DFT results

| Crystal | Space group | System | Theory | Remark | Result |
|---|---|---|---|---|---|
| carbon | No. 227 | ordered Ga-for-C substitution (1 per 16 C sites), neutral C15Ga cell of symmetry F-43m | r²SCAN | good to about 1 Å³ | ΔV per Ga atom vs. the undoped host 12.1 Å3 |
| alpha-aluminium oxide | No. 167 | Os_{Al}, charge +1, spin 1, about C1 symmetry, nucleus: O with 3 Al at 1.85 to 2.00 Å and 1 Os at 1.99 Å, 1.99 Å from the atom with the most spin | r²SCAN on HSE06 geometries | not fully relaxed; in a test radical the isotropic part was over 25% off the all-electron value | ¹⁷O isotropic hyperfine coupling constant -5.23 MHz; A_dip(¹⁷O) (A∥ = A_iso + 2A_dip) -4.91 MHz |
| ordered Mg0.5Zn0.5Se | No. 115 | Hf_{Zn}, an ordered alloy | r²SCAN+rVV10 with HSE06 band edges | spin-orbit coupling matters here, and is left out; less sure for a partly filled d or f shell; the host's gap may be too narrow | double donor level (+/2+) above E_v 1.96 eV; double donor level (+/2+) below E_c 0.98 eV; donor level (0/+) above E_v 2.62 eV; donor level (0/+) below E_c 0.33 eV |
| elementary step H2O* → OH* + H* on Br-covered Mo(321) with 7.2 preadsorbed Br atoms per nm² | - | 1.11 nm² cell | optB88-vdW//rev-vdW-DF2 | not checked against measurements | ΔE_r (each adsorbed species calculated separately) -1.25 eV |
| a-GaZnO (Ga:Zn = 5:1) | - | O atom (bonded to 3 Ga; 3.02 Å from the defect) at an O vacancy holding one H (charge -1; as H on metal; the missing O was bonded to 2 Ga and 1 Zn; nearest metals Ga at 1.6 Å, Ga at 1.6 Å, Zn at 2.3 Å, Ga at 2.9 Å and Ga at 3.1 Å) | LAK on r²SCAN geometries | such values missed their lab check; a learned potential made the glass; metals trap two of the electrons | ¹⁷O C_Q 5.73 MHz |
| 3C-SiC (F-43m) with S on 3.12% of the C sites (1.5×10²¹ cm⁻³) | - | periodic array of neutral dopants, at the undoped r2SCAN lattice, no spin-orbit coupling | r²SCAN | the same calculation in HSE06 missed its lab check | optical mass for the same number of electrons added to the frozen bands of the undoped host 0.413 m_0; unscreened plasma energy of the undoped host in the rigid-band approximation at the same electron concentration 3.18 eV |
| monoclinic hafnium dioxide | - | S_{O}–S_{O} center, charge -1, spin 1/2, on the O site with 3 Hf at a mean 2.08 Å and the O site with 3 Hf at a mean 2.08 Å, about C1 symmetry, nucleus: S with 4 Hf at 2.43 to 2.89 Å and 4 O at 2.65 to 2.74 Å, part of the defect, 2.45 Å from the atom with the most spin | r²SCAN on HSE06 geometries | the sign means little, as η is near 1 | quadrupole coupling constant (QCC) eQV_zz/h for sulfur-33 8.03 MHz |
| low-k organosilicate glass (SiCOH) with a 1:1 CH3:Si ratio (Si22C22O33H66 supercell) | - | reaction Si-O + CH3OH → Si-OCH3 + H-O of one molecule with one Si-O bond, at one 1.64 Å bond picked for a low transition state, with the attacked Si bonded to 3 O and 1 C, and the leaving O to 2 Si at an angle of 127° to the bond | rev-vdW-DF2 on r²SCAN+rVV10 geometries | barely checked against measurements; the glass is a bond-switching model; probably about 0.2 eV too low, to judge by coupled cluster on molecules | transition-state energy relative to the gas-phase molecule and pristine glass 0.92 eV; activation energy relative to the molecule's lowest-energy state next to the bond 1.48 eV |
| bare (001) surface of C54-TiSi2 | - | surface Si atom (bonded to H, Si and 4 Ti, and to Al of the adsorbate; 0.1 Å above the adsorbate-free surface's top heavy atom) beside reacted AlHMe2 (split into C2H6Al (on Si and Ti) and H (on Si and Ti)), coverage 0.64 per nm² | PBEsol ΔSCF on r²SCAN+rVV10 geometries | its lab check passed, but had no case like this; the thin slab distorts; the surface is metastable, as it has a lower form; other products may be lower | Si 2p3/2 core-level binding energy relative to E_F (calibrated against one experimental peak) 99.41 eV; Si 2p3/2 binding energy shift relative to the substrate peak 0.25 eV |
| SrTiO3(001) (tetragonal, SrO-terminated), bare before adsorption of 14.9 HF per nm² | - | removal of one surface atom as TiF4(g), 1.21 nm² cell | rev-vdW-DF2//r²SCAN+rVV10 | not checked against measurements; a rebuilt layer, which a real surface needn't reach; an upper bound | energy required for removal at the least strongly held site found, any ligands being taken from the surface 5.50 eV |
| reaction of PtHCl(CO)2 with H2 to form PtH2(CO)2 and HCl in the gas phase | - | - | transition-state theory with Eckart tunneling on ωB97M-V//ωB97X-D3(BJ) | this method missed its lab check on rates | log10 k_HPL at 100 °C (k in cm³/molecule/s) -30.1; log10 k_HPL at 200 °C (k in cm³/molecule/s) -26.3; log10 k_HPL at 300 °C (k in cm³/molecule/s) -23.8; log10 k_HPL at 400 °C (k in cm³/molecule/s) -22.0 |
| BOC(CH3)(CHC(CH3)(O))_ad → acac_ad + B_ad on rhodium (100) | - | acac: acetylacetonate | harmonic transition-state theory on optB88-vdW//rev-vdW-DF2 | the same calculation in rev-vdW-DF2 missed its lab check on barriers | 200 °C forward rate constant, log10(k/s⁻¹) 1.0; 300 °C forward rate constant, log10(k/s⁻¹) 3.1; 400 °C forward rate constant, log10(k/s⁻¹) 4.6; log10 of the reverse rate constant in s⁻¹ at 300 °C, per site at unit coverages 5.1 |
| amorphous In-Ga-Zn oxide (In:Ga:Zn = 1:1:2) | - | Ga atom (bonded to 4 O; 3.63 Å from the defect) at an O vacancy (charge +2; the missing O was bonded to 4 Zn; nearest metals Zn at 2.2 Å, Zn at 2.5 Å, Zn at 2.6 Å, Ga at 3.3 Å and Ga at 3.6 Å) | r²SCAN | such values missed their lab check; a learned potential made the glass | quadrupole interaction constant C_Q of the ⁷¹Ga nucleus 8.5 MHz; asymmetry parameter of the nuclear quadrupole interaction 0.86 |
| a-GaZnO (Ga:Zn = 1:1) | - | O atom (of a hydroxyl; neighbours Ga at 1.98 Å (which has 5 O), Zn at 2.08 Å (5 O), Zn at 2.25 Å (5 O); H at 0.983 Å; 0.98 Å from the defect) at interstitial H (charge +1; as a hydroxyl; nearest metals Zn at 2.5 Å, Ga at 2.5 Å, Zn at 2.5 Å, Zn at 2.6 Å and Ga at 2.8 Å) | r²SCAN | such values missed their lab check; a learned potential made the glass; includes a lasting rearrangement of the glass | ¹⁷O C_Q -5.11 MHz; asymmetry parameter of the nuclear quadrupole interaction 0.66 |
| amorphous indium gallium zinc oxide with an atomic ratio of In:Ga:Zn = 1:4:1 | - | O atom (bonded to 1 In and 2 Ga; to 1 In and 3 Ga without the defect; 2.90 Å from the defect) at an O vacancy holding two H (charge 0; as two H on metals; the missing O was bonded to 1 In, 1 Ga and 1 Zn; nearest metals Ga at 1.7 Å, Zn at 2.1 Å, In at 2.3 Å, Ga at 3.3 Å and Ga at 3.7 Å) | HSE06 on r²SCAN geometries | such values missed their lab check; a learned potential made the glass | ¹⁷O C_Q 3.22 MHz |
| freestanding (100)-oriented rutile TiO2 (P42/mnm) film 6 cation layers thick | - | 2×2 cell, with 5 HF taken up on each face per 54 Å² cell | r²SCAN+rVV10 | not checked against measurements | average cation Bader charge in cation layer 1 from the surface (averaged over both surfaces) 2.38 e; average cation Bader charge in cation layer 2 from the surface (averaged over both surfaces) 2.36 e; average cation Bader charge in cation layer 3 from the surface (averaged over both surfaces) 2.36 e |
| reactant complex of the gas-phase abstraction Ir(MeCp)(chd) + F → Ir(cyclo[C(CH2)CHCHCHCH])(chd) + HF | - | doublet; chd: 1,3-cyclohexadiene | ωB97X-D3(BJ) | - | S_rel (298 K, 1 bar, separated reactants as zero) -122.9 J/(mol K); internuclear distance R(Ir–F) of the additional bond between the two reactant fragments 2.11 angstrom; Mayer bond order for the additional inter-reactant Ir-F bond 0.56; total Hirshfeld charge of the reactant 1 fragment 0.36 e; net spin population on the first reactant fragment 0.88 |
| diamond-cubic germanium | - | Ru_{Ge}, at the measured lattice, charge -1, spin 1/2, about C3v symmetry, nucleus: Ge with 4 Ge at 2.44 to 2.45 Å, 6.1 Å from the atom with the most spin, mean of 3 alike | r²SCAN on HSE06 geometries | sensitive to the k-mesh | Voronoi spin population of the atom 0.016 electrons |
| ZrSi2 | Cmcm | Li migration by the vacancy mechanism, on Si's site, paired with a vacancy of Si, axes c < a < b | r²SCAN | - | Bader charge of Li in the lowest-energy configuration 0.83 e; μ(Li) in the lowest-energy state 0 μB; ΔV_rel (ground state) -3.1 Å3; minimum Li-Si distance in the ground state 2.60 angstrom; minimum Li-Zr distance in the ground state 2.90 angstrom |
| wurtzite GaN | P63mc | Na on Ga's site, charge -1, Cs but nearly C3v symmetry, atom: the defect's Na, with 4 N as neighbours | r²SCAN | a nearby empty level may soften the modes too much | Einstein frequency along the stiffest axis (all other atoms fixed) 320 cm^-1; Einstein wavenumber along the intermediate principal axis (all other atoms fixed) 307 cm^-1; Einstein-oscillator wavenumber ν̃_E for one atom vibrating along its axis of smallest force constant in an otherwise rigid lattice 292 cm^-1 |
| the reaction NH* → H* + N* on Al/Co-terminated CoAl(110) precovered with 6.6 Al(CH3) per nm² | - | 0.91 nm² cell | harmonic transition-state theory on optB88-vdW//rev-vdW-DF2 | the same calculation in rev-vdW-DF2 missed its lab check on clean surfaces' barriers; an adsorbed state may be short-lived; the barrier may be too high, as the path starts above the reactants' lowest state; the layer rearranges into a higher form than its reference, and a lower one may exist | 200 °C forward rate constant, log10(k/s⁻¹) -5.7; 300 °C forward rate constant, log10(k/s⁻¹) -2.3; 400 °C forward rate constant, log10(k/s⁻¹) 0.1 |
| tantalum (110) surface, bare before adsorption, with 13.0 × 10¹⁴ O atoms/cm² adsorbed | - | reaction 1/2 O2(g) → O(surface), 0.92 nm² cell | RPBE//r²SCAN+rVV10 | r2SCAN+rVV10 missed its lab check | mean reaction energy between zero coverage and this coverage -4.17 eV; mean reaction energy between 9.8 nm⁻² and this coverage -3.53 eV |
| bixbyite indium sesquioxide | - | C_{O}–Ga_{In} center, in its lowest form at each charge | DD-r²SCAN | not checked against measurements | lowest principal value of the elastic dipole tensor for q = +4, E_F = E_VBM (positive = expansive) 13.1 eV; middle principal elastic dipole moment at charge +4, Fermi level at VBM (sign convention: positive expands the crystal) 17.0 eV; highest elastic dipole principal value for the defect with charge +4, Fermi level at the top of the valence band (expansion positive) 26.6 eV |
| Os2Al3 | No. 139 | freestanding 0.67-nm-thick (101)-oriented thin film, 11 atomic layers, both faces Al-terminated and cut 0.59 Å above the next Al layer | RPBE on rescaled r²SCAN geometries | not checked against measurements | E − E_bulk per atom (0 K, μ of excess atoms set to that of metallic Al) 0.408 eV/atom; excess energy per unit nominal surface area at 0 K with metallic aluminum as the reference for surplus atoms 1.56 J m-2 |
| Si-Si bond cleavage in SiH(SiH3)2-SiH3 (a cluster model of silicon) by F⁻ in aqueous solution | - | 6 further explicit waters, etchant at 1 mol/L, direct path with no adduct | r²SCAN-D4/SMD//B3LYP-D4 | this method missed its lab check; no saddle was found, so a constrained structure stands in for it | Gibbs energy at 25 °C of transition state 1 (Si–F formation with Si–Si scission) with respect to the infinitely separated reactants 121.2 kJ mol⁻¹ |
| amorphous indium gallium zinc oxide with an atomic ratio of In:Ga:Zn = 2:1:2 | - | H atom (neighbours In at 1.83 Å (which has 5 O), In at 2.22 Å (5 O); nearest O at 2.49 and 2.52 Å) at interstitial H (charge -1; as H on metal; nearest metals In at 1.8 Å, In at 2.2 Å, Ga at 2.7 Å, Zn at 2.8 Å and Ga at 2.9 Å) | r²SCAN | such values missed their lab check, which had only other elements; a learned potential made the glass; usually not the lowest form at this charge | electric quadrupole coupling constant C_Q of the ²H nucleus 0.042 MHz; asymmetry parameter of the nuclear quadrupole interaction 0.29 |
| RuF5 adsorbed on CO-precovered Ru(0001) with 7.9 CO per nm² | - | 1.02 nm² cell | optB88-vdW//rev-vdW-DF2 | the same calculation in rev-vdW-DF2 missed its lab check on clean surfaces | adsorption energy, with more negative values meaning stronger binding -3.53 eV; change in adsorption energy relative to the clean surface (positive = weaker binding) 0.98 eV |
| α-cristobalite SiO2(101) slab bearing 4.9 single silanols (≡Si-OH) per square nanometer of surface | - | band of the Si-O stretch of OH bonded to Si (mixed with the motion of the slab's own bonds; the lower in wavenumber of 2 such; 2 modes per cell) at the reacting site after the step O-SiMe3* + SiCl4 → O-SiCl3* + SiMe3Cl (earlier: SiMe3(NMe2) binds at O-H and loses NMe2 as HNMe2), 1.6 nm² cell | GGA-PBEsol | the product may have lower forms | ⟨d⟩ of the stretching bonds 1.638 angstrom |
| atomic Ir adsorbed on Ir(211) precovered with 3.7 O per nm² | - | 1.09 nm² cell | RPBE//rev-vdW-DF2 | the same calculation in rev-vdW-DF2 missed its lab check on clean surfaces | E_form relative to bulk Ir 0.79 eV; change in adsorption energy relative to the clean surface (positive = weaker binding) 0.32 eV |
| a-InZnO (In:Zn = 1:1) | - | O atom (bonded to 4 In; 3.53 Å from the defect) at interstitial H (charge -1; as H on metal; nearest metals Zn at 1.7 Å, In at 1.9 Å, Zn at 2.9 Å, Zn at 3.3 Å and Zn at 3.4 Å) | LAK on r²SCAN geometries | such values missed their lab check; a learned potential made the glass; usually not the lowest form at this charge; includes a lasting rearrangement of the glass | ¹⁷O C_Q 2.34 MHz |
| polar orthorhombic (Pca21) ZrO2 with Sc on 12.5% of the cation sites and Mo on 6.25% of the cation sites | - | stress-free, one quasi-random Zr26Sc4Mo2O64 cell, uniform polarization reversal through the tetragonal structure | HSE06 on r²SCAN+rVV10 geometries | not checked against measurements | ferroelectric switching energy barrier 14.0 meV per formula unit |
| splitting of SiClCH3* into CH3* and SiCl* on the Mo5Si3(110) surface with silicon as the outermost layer | - | - | optB88-vdW//rev-vdW-DF2 | the same calculation in rev-vdW-DF2 missed its lab check | transition-state energy relative to the adsorbed reactant 1.63 eV |